First-principles data

crystal & space group & system & experiment & functional & remark & calculated Eg [eV] \\
\hline
MgSnP2 & I-42d & - & - & DD-r2SCANH & - & 2.28 \\
La2Mn2O3S2 & I4/mmm & at the lattice parameters of La2Fe2O3S2 & - & PBEsol+DMFT & - & 3.06 \\
Hf4Ir4Bi3Sb & P-43m & - & - & r2SCAN-L & - & 0.00 \\
La2InFeO6 & R-3 & - & - & LDA (VWN) & not the ground state & 0.21 \\
BaMgAsCl & P4/nmm & - & - & HSE06 & - & 2.20 \\
ordered CsSnCl2.5I0.5 & Amm2 & (001) biaxial strain, ε = +2% & - & HSE06 & - & 2.11 \\
AlN & Fm-3m & +2.4% biaxial strain in the (001) plane & unstrained AlN (wurtzite, P63mc): band gap = 6.23 eV (direct) & GGA-PBEsol & - & 3.95 \\
BiAlO3 & P4mm & - & - & CAM-B3LYP & - & 5.76 \\
ordered Sc0.25Ga0.5Al0.25N & Amm2 & -0.75% [100] uniaxial strain & - & GW (G₀W₀@r2SCAN) & - & 3.71 \\
HfGeN2O & I4mm & - & - & MS2 & doubtful: the gap is so narrow that the bands may be crossed or inverted & 0.08 \\
BSi2P & I-42d & at 2 GPa & - & r²SCAN & - & 0.52 \\
Ba2CoIn & R3m & - & - & HSE06 & - & 0.00 \\